Cu4ZrTe4 [I-42m, #121] was studied in r²SCAN, where its density equals 6.36 g/cm³, its energy above competing phases equals 43 meV/atom and its cohesive energy equals 3.76 eV/atom.